DFT results

Q: What does HSE06 on r²SCAN+rVV10 geometries give for a free-standing (001) slab of polar orthorhombic (Pca21) ZrO2 with 6 cation layers (P ∥ c, 1 H2O(ads) per face and 1 H⁺ transferred (+ face → − face) per 27 Å² cell) (remark: not checked against measurements; sensitive to the arrangement of H)?
A: The vacuum level of the positively polarized surface relative to the negatively polarized surface is 1.01 eV.